DFT results

Compound; Symmetry; Case; Theory; Result
ZrVO3(PO4); R-3; -; DFT (r2SCAN); total (electronic + ionic) dielectric constant 12.2
KNbS2; P63/mmc; -; rev-vdW-DF2; "crystallographic density D_x 4.09 g/cm^3; energy above the lowest-energy combination of other phases 5 meV atom⁻¹"
Sn3SeS2; Pnma; -; DFT (r2SCAN); "crystallographic density D_x 5.21 g/cm^3; energy above the lowest-energy combination of other phases 3 meV atom⁻¹; cohesive energy 3.51 eV/atom"
ScTiSi; P4/nmm; wavelength: 633, thickness: 10; DFT (PBEsol); "⟨σ_abs⟩/V over the 700–1350 nm band for a small sphere in H₂O 5.2 μm² per μm³; mean interband contribution to Im ε between 800 and 2500 nm 26.2"
PdPtP4; P21/c; -; r2SCAN, of the electrons alone, at long wavelengths; "index of refraction (n) 4.700; linear birefringence 0.036"
Na6H(CN2)2F; P-3m1; -; hybrid DFT (HSE06); magnetic moment 0.00 μB per atom
KRh2As2; I4/mmm; -; linear response in r2SCAN; total EPC strength 0.25
Mg7Bi; P-6m2; -; DFT (r2SCAN); volume per atom 23.4 Å³/atom
Y4SiSb2Br; I4/mmm; compare: mixture; BEEF-vdW against the same mixture; reaction energy for formation from competing phases with the BEEF-vdW functional 66 meV atom⁻¹
Y2NiAs2; P63/mmc; -; hybrid DFT (HSE06); computed VBM–CBM gap 0.00 eV
YScMg2; Fm-3m; -; DFT (r2SCAN); formation energy -0.07 eV/atom
CaHg2Ge2; I4/mmm; -; DFT (r2SCAN); volume per atom 23.7 Å³/atom
KGeAs; P63mc; -; r2SCAN+rVV10; electron band mass 0.12 m_0
TlInS2-II; -; -; r2SCAN+rVV10; "crystallographic density D_x 6.69 g/cm^3; energy above the lowest-energy combination of other phases -41 meV atom⁻¹; cohesive energy 3.50 eV/atom"
BaYCuS3; Cmcm; -; r2SCAN+rVV10; formation energy -2.01 eV/atom
LuTaN2; R3m; -; DFT (r2SCAN); formation energy -1.60 eV/atom